Crystal & Symmetry & Method & Calculated band gap [eV] \\
\hline
YCuW2O8 & P2/c & HSE06 hybrid DFT & 2.1 \\